When a NbTa2VC4(11-20) slab (space group R3m) (7.7 Å film) is calculated with hybrid DFT (HSE06) (remark: doubtful: it includes the strain energy of another functional's geometry), the surface energy is 3.38 J/m^2.

We ran hybrid DFT (HSE06) on a Cr4Mo2V3(10-10) slab (space group P-3m1) (7.2 Å film) (remark: doubtful: it includes the strain energy of another functional's geometry) and found that its surface energy is 3.58 J/m^2.

When the (10-10) surface of ScCuIn (space group P-62m) (12.7 Å film) is calculated with HISS (remark: doubtful: it includes the strain energy of another functional's geometry), the surface energy is 1.55 J/m^2.

When an AgPd5Ca6(010) slab (space group Cmmm) (7.4 Å film) is calculated with SevenNet-0 (machine-learned potential), the surface energy is 0.54 J/m^2.

When the (10-10) surface of V2W (space group P-3m1) (7.3 Å film) is calculated with SevenNet-l3i5 (machine-learned potential), the surface energy is 3.11 J/m^2.

When a Ni2Co3O8(100) slab (space group C2/m) (13.3 Å film) is calculated with vdW-DF (remark: doubtful: it includes the strain energy of another functional's geometry), the surface energy is 0.89 J/m^2.

We ran HSEsol+SOC on the (010) surface of Cs2PdTe2 (space group Immm) (12.3 Å film) (remark: doubtful: it includes the strain energy of another functional's geometry) and found that its surface energy is 0.34 J/m^2.

When a Ni5Ge(100) slab (space group C2/m) (7.4 Å film) is calculated with DFT (r2SCAN), the surface energy is 2.32 J/m^2.